Simulation summary

## Ti6MoWGe4 (C2/m)
r2SCAN meta-GGA results
mean distance from the W site to its 12 nearest neighbours: 2.803 Å